First-principles data

When the germanium–calcium complex (GeAl–CaAl) in wurtzite AlN (P6_3mc) (charge +1, spin 1/2, about C1 symmetry, nucleus: Al with 4 N at 1.86 to 1.94 Å, 1.94 Å from the atom with the most spin) is calculated with r2SCAN on HSE06 geometries (remark: the isotropic part lacks core polarization), the isotropic ²⁷Al HFCC is -21.3 MHz and the ²⁷Al dipolar hyperfine coupling b (A∥ = a_iso + 2b) is 0.73 MHz.